Simulation summary

Q: What does HSE06 on r2SCAN+rVV10 geometries give for indium-doped wurtzite AlN (8.33% of cation sites) ((0001)-oriented film at 0% biaxial strain, single Al₄₄In₄N₄₈ special quasirandom structure, lowest unconstrained polarization-switching path found for 48 formula units) (remark: not checked against measurements)?
A: The energy barrier for polarization reversal is 89.6 meV per formula unit.

Q: What does r2SCAN meta-GGA give for Sc,Ta-codoped polar orthorhombic HfO₂ (Pca2₁) with 6.25% Sc and 6.25% Ta on the cation sites (σ = 0, Hf₂₈Sc₂Ta₂O₆₄ SQS (one configuration), homogeneous P reversal through P4_2/nmc) (remark: not checked against measurements)?
A: The energy barrier for polarization reversal is 83.7 meV per formula unit, the energy of the polarization-reversed state with respect to the starting state, for a fixed dopant arrangement is -1.0 meV per formula unit and the spontaneous polarisation along c, taken as half the switched charge is 52.4 μC/cm2.

Task: estimate the r2SCAN+rVV10 result for polar orthorhombic (Pca21) ZrO2 with Ce on 6.25% of the cation sites ((111) film at -2% biaxial strain, one quasi-random Zr30Ce2O64 cell, lowest unconstrained path found for polarization reversal in 32 formula units) (remark: not checked against measurements).
Answer: energy barrier for polarization reversal 16.8 meV per formula unit

Q: What does DFT-LDA give for wurtzite-type AlN with zinc substituted on 25% and vanadium on 12.5% of the cation sites (stress-free, one Al₃₀Zn₁₂V₆N₄₈ SQS, homogeneous ferroelectric reversal along the path through the layered-hexagonal nonpolar reference) (remark: not checked against measurements)?
A: The energy barrier for polarization reversal is 149.5 meV per formula unit and the energy of the polarization-reversed state with respect to the starting state, for a fixed dopant arrangement is -3.6 meV per formula unit.

Task: estimate the r2SCAN meta-GGA result for wurtzite ZnO with Mg on 50% of the cation sites, with the dopants filling whole columns along c (stress-free, Zn24Mg24O48 cell, uniform polarization reversal through the layered hexagonal structure) (remark: not checked against measurements).
Answer: energy barrier for polarization reversal 44.4 meV per formula unit and energy of the polarization-reversed state with respect to the starting state, for a fixed dopant arrangement 0.0 meV per formula unit

Q: What does DFT-LDA give for gallium-doped wurtzite Al₀.₆₇Sc₀.₃₃N (16.7% of cation sites) (ε = -1% (biaxial), (0001) film, Al₂₄Sc₁₆Ga₈N₄₈ SQS supercell, collective wurtzite-to-wurtzite inversion via the layered-hexagonal geometry) (remark: not checked against measurements)?
A: The energy barrier for polarization reversal is 295.3 meV per formula unit and the energy of the polarization-reversed state with respect to the starting state, for a fixed dopant arrangement is 1.7 meV per formula unit.

Task: estimate the DFT-LDA result for gadolinium-doped wurtzite AlN (33.3% of cation sites) (ε = +3% (biaxial), (0001) film, Al₃₂Gd₁₆N₄₈ SQS supercell, collective wurtzite-to-wurtzite inversion via the layered-hexagonal geometry) (remark: not checked against measurements).
Answer: energy barrier for polarization reversal 207.2 meV per formula unit and energy of the polarization-reversed state with respect to the starting state, for a fixed dopant arrangement 1.4 meV per formula unit

Task: estimate the DFT (PBEsol) result for silicon-doped wurtzite GaN (6.25% of the cation sites) with 2.08% compensating cation vacancies (σ = 0, Ga₄₄Si₃N₄₈ SQS (one configuration), lowest path found for P reversal of 48 f.u., no constraint on the path) (remark: not checked against measurements).
Answer: energy barrier for polarization reversal 91.8 meV per formula unit

Q: What does DFT-LDA give for polar orthorhombic HfO₂ with Ce substituting for 6.25% of the cations ((111)-oriented film at 0% biaxial strain, single Hf₃₀Ce₂O₆₄ special quasirandom structure, lowest unconstrained polarization-switching path found for 32 formula units) (remark: not checked against measurements)?
A: The energy barrier for polarization reversal is 54.5 meV per formula unit.

Task: estimate the DFT-LDA result for Sc-substituted polar orthorhombic ZrO₂ with Sc on 6.25% of cation sites and 1.56% of the O sites vacant to compensate it ((111)-oriented film at -1% biaxial strain, single Zr₃₀Sc₂O₆₃ special quasirandom structure, lowest unconstrained polarization-switching path found for 32 formula units) (remark: not checked against measurements; its saddle is one of uniform reversal).
Answer: energy barrier for polarization reversal 19.6 meV per formula unit

Q: What does DFT-LDA give for wurtzite-type ZnO with lithium substituted on 8.33% and gallium on 8.33% of the cation sites (σ = 0, Zn₄₀Li₄Ga₄O₄₈ SQS (one configuration), lowest path found for P reversal of 48 f.u., no constraint on the path) (remark: not checked against measurements)?
A: The energy barrier for polarization reversal is 53.3 meV per formula unit.

Q: What does DFT-LDA give for scandium-doped wurtzite AlN, 25% of cation sites, column-ordered along the c direction (stress-free Al₃₆Sc₁₂N₄₈ supercell, lowest-barrier unconstrained polarization reversal pathway found in 48 f.u.) (remark: not checked against measurements)?
A: The energy barrier for polarization reversal is 75.7 meV per formula unit.

Q: What does HSE06 on r2SCAN+rVV10 geometries give for polar orthorhombic Hf₀.₅Zr₀.₅O₂ with Ce substituting for 6.25% of the cations ((111)-oriented film at 0% biaxial strain, single Hf₁₅Zr₁₅Ce₂O₆₄ special quasirandom structure, lowest unconstrained polarization-switching path found for 32 formula units) (remark: not checked against measurements)?
A: The energy barrier for polarization reversal is 47.1 meV per formula unit.

Task: estimate the r2SCAN+rVV10 result for wurtzite GaN with B on 16.7% of the cation sites ((0001) film at -3% biaxial strain, one quasi-random Ga40B8N48 cell, lowest unconstrained path found for polarization reversal in 48 formula units) (remark: not checked against measurements).
Answer: energy barrier for polarization reversal 118.8 meV per formula unit

Q: What does DFT (PBEsol) give for Pca2_1 Hf₀.₅Zr₀.₅O₂:(Y,Ga) with 3.12% Y and 3.12% Ga on the cation sublattice and 1.56% charge-compensating V_O on the O sublattice (σ = 0, Hf₁₅Zr₁₅YGaO₆₃ SQS (one configuration), lowest path found for P reversal of 32 f.u., no constraint on the path) (remark: not checked against measurements)?
A: The energy barrier for polarization reversal is 32.4 meV per formula unit.

Task: estimate the r2SCAN+rVV10 result for Y-substituted polar orthorhombic Hf₀.₅Zr₀.₅O₂ with Y on 6.25% of cation sites and 1.56% of the O sites vacant to compensate it ((111)-oriented film at -3% biaxial strain, single Hf₁₅Zr₁₅Y₂O₆₃ special quasirandom structure, lowest unconstrained polarization-switching path found for 32 formula units) (remark: not checked against measurements; the path passes a structure below both polar states; the saddle is unconfirmed).
Answer: energy barrier for polarization reversal 24.2 meV per formula unit

Task: estimate the DFT-LDA result for polar o-Hf₀.₅Zr₀.₅O₂ co-doped with cation-site Y (6.25%) and anion-site F (3.12%) (σ = 0, Hf₁₅Zr₁₅Y₂O₆₂F₂ SQS (one configuration), homogeneous P reversal through Pbcm, O anions traversing the metal planes) (remark: not checked against measurements).
Answer: energy barrier for polarization reversal 143.6 meV per formula unit, energy of the polarization-reversed state with respect to the starting state, for a fixed dopant arrangement 0.9 meV per formula unit and spontaneous polarisation along c, taken as half the switched charge 64.9 μC/cm2

Q: What does r2SCAN meta-GGA give for polar orthorhombic (Pca21) Hf0.5Zr0.5O2 with Pb on 3.12% of the cation sites and compensating vacancies on 1.56% of the O sites (stress-free, one quasi-random Zr16Hf15PbO63 cell, uniform polarization reversal with the polar and spacer layers swapping roles) (remark: not checked against measurements; another path to the same state is lower)?
A: The energy barrier for polarization reversal is 73.6 meV per formula unit.

Task: estimate the r2SCAN meta-GGA result for La-doped wurtzite AlN with La on 16.7% of cation sites, confined to alternate (0001) planes (stress-free Al₄₀La₈N₄₈ supercell, lowest-barrier unconstrained polarization reversal pathway found in 48 f.u.) (remark: not checked against measurements).
Answer: energy barrier for polarization reversal 56.7 meV per formula unit

Task: estimate the HSE06 on r2SCAN+rVV10 geometries result for Ca,Ta-codoped polar orthorhombic ZrO₂ (Pca2₁) with 3.12% Ca and 6.25% Ta on the cation sites (σ = 0, Zr₂₉Ta₂CaO₆₄ SQS (one configuration), homogeneous P reversal through Pbcm, O anions traversing the metal planes) (remark: not checked against measurements).
Answer: energy barrier for polarization reversal 162.2 meV per formula unit

Task: estimate the r2SCAN+rVV10 result for polar orthorhombic (Pca21) HfO2 with Ce on 6.25% of the cation sites (stress-free, one quasi-random Hf30Ce2O64 cell, uniform polarization reversal through the tetragonal structure) (remark: not checked against measurements).
Answer: energy barrier for polarization reversal 72.3 meV per formula unit, energy of the polarization-reversed state with respect to the starting state, for a fixed dopant arrangement 3.3 meV per formula unit and spontaneous polarisation along c, taken as half the switched charge 51.7 μC/cm2

Q: What does r2SCAN+rVV10 give for Gd,Nb-codoped polar orthorhombic HfO₂ (Pca2₁) with 3.12% Gd and 3.12% Nb on the cation sites (σ = 0, Hf₃₀GdNbO₆₄ SQS (one configuration), lowest path found for P reversal of 32 f.u., no constraint on the path) (remark: not checked against measurements)?
A: The energy barrier for polarization reversal is 58.1 meV per formula unit.

Q: What does DFT-LDA give for O-deficient orthorhombic Pca2_1 Hf₀.₅Zr₀.₅O₂ with uncompensated vacancies on 1.56% of the O sites ((001) thin film, in-plane biaxial strain -2%, one Hf₁₆Zr₁₆O₆₃ quasirandom supercell, homogeneous ferroelectric switching along the polar/spacer layer-exchange path) (remark: not checked against measurements)?
A: The energy barrier for polarization reversal is 54.6 meV per formula unit, the energy of the polarization-reversed state with respect to the starting state, for a fixed dopant arrangement is 5.0 meV per formula unit and the spontaneous polarisation along c, taken as half the switched charge is 62.4 μC/cm2.

Q: What does DFT (PBEsol) give for gallium-doped wurtzite Al₀.₆₇Sc₀.₃₃N (8.33% of cation sites) ((0001)-oriented film at -1% biaxial strain, single Al₂₈Sc₁₆Ga₄N₄₈ special quasirandom structure, lowest unconstrained polarization-switching path found for 48 formula units) (remark: not checked against measurements)?
A: The energy barrier for polarization reversal is 70.5 meV per formula unit.

Q: What does DFT-LDA give for polar orthorhombic Hf₀.₅Zr₀.₅O₂ with Ti substituting for 6.25% of the cations (-1% biaxially strained (111) film, disorder represented by a single Hf₁₅Zr₁₅Ti₂O₆₄ SQS, concerted polarization flip via Pbcm as the oxygens pass between cations from one side of their plane to the other) (remark: not checked against measurements)?
A: The energy barrier for polarization reversal is 127.4 meV per formula unit, the energy of the polarization-reversed state with respect to the starting state, for a fixed dopant arrangement is -1.0 meV per formula unit and the spontaneous polarisation along c, taken as half the switched charge is 65.9 μC/cm2.

Q: What does HSE06 on r2SCAN+rVV10 geometries give for wurtzite AlN with Sc on 33.3% of the cation sites ((0001) film at -1% biaxial strain, one quasi-random Al32Sc16N48 cell, lowest unconstrained path found for polarization reversal in 48 formula units) (remark: not checked against measurements)?
A: The energy barrier for polarization reversal is 62.0 meV per formula unit.

Task: estimate the r2SCAN meta-GGA result for In,Nb-codoped polar orthorhombic HfO₂ (Pca2₁) with 3.12% In and 3.12% Nb on the cation sites (σ = 0, Hf₃₀InNbO₆₄ SQS (one configuration), homogeneous P reversal through Pbcm, O anions traversing the metal planes) (remark: not checked against measurements).
Answer: energy barrier for polarization reversal 177.2 meV per formula unit, energy of the polarization-reversed state with respect to the starting state, for a fixed dopant arrangement 0.0 meV per formula unit and spontaneous polarisation along c, taken as half the switched charge 69.5 μC/cm2

Q: What does DFT-LDA give for Pca2_1 HfO₂:W with 6.25% W and 3.12% charge-compensating vacancies, both on the cation sublattice (σ = 0, Hf₂₉W₂O₆₄ SQS (one configuration), homogeneous P reversal through P4_2/nmc) (remark: not checked against measurements; the tetragonal structure is distorted)?
A: The energy barrier for polarization reversal is 61.0 meV per formula unit, the energy of the polarization-reversed state with respect to the starting state, for a fixed dopant arrangement is 2.9 meV per formula unit and the spontaneous polarisation along c, taken as half the switched charge is 57.3 μC/cm2.

Task: estimate the r2SCAN+rVV10 result for polar orthorhombic (Pca21) HfO2 with Dy on 6.25% of the cation sites and compensating vacancies on 1.56% of the O sites (stress-free, one quasi-random Hf30Dy2O63 cell, uniform polarization reversal with oxygen crossing the cation planes, through Pbcm) (remark: not checked against measurements).
Answer: energy barrier for polarization reversal 162.5 meV per formula unit, energy of the polarization-reversed state with respect to the starting state, for a fixed dopant arrangement 3.3 meV per formula unit and spontaneous polarisation along c, taken as half the switched charge 67.1 μC/cm2

Task: estimate the DFT-LDA result for polar orthorhombic HfO₂ with Ti substituting for 25% of the cations (σ = 0, Hf₂₄Ti₈O₆₄ SQS (one configuration), homogeneous P reversal through Pbcm, O anions traversing the metal planes) (remark: not checked against measurements).
Answer: energy barrier for polarization reversal 116.4 meV per formula unit, energy of the polarization-reversed state with respect to the starting state, for a fixed dopant arrangement -1.5 meV per formula unit and spontaneous polarisation along c, taken as half the switched charge 67.8 μC/cm2

Task: estimate the DFT-LDA result for wurtzite Al₀.₆₇Sc₀.₃₃N in which Mg replaces 4.17% of the cations and O replaces 4.17% of the anions (stress-free, one Al₃₀Sc₁₆Mg₂N₄₆O₂ SQS, homogeneous ferroelectric reversal along the path through the layered-hexagonal nonpolar reference) (remark: not checked against measurements).
Answer: energy barrier for polarization reversal 37.1 meV per formula unit and energy of the polarization-reversed state with respect to the starting state, for a fixed dopant arrangement 6.2 meV per formula unit

Task: estimate the DFT (PBEsol) result for wurtzite-type AlN with magnesium substituted on 25% and silicon on 25% of the cation sites (stress-free, one Al₂₄Mg₁₂Si₁₂N₄₈ SQS, homogeneous ferroelectric reversal along the path through the layered-hexagonal nonpolar reference) (remark: not checked against measurements).
Answer: energy barrier for polarization reversal 229.0 meV per formula unit, energy of the polarization-reversed state with respect to the starting state, for a fixed dopant arrangement 16.6 meV per formula unit and spontaneous polarisation along c, taken as half the switched charge 132.3 μC/cm2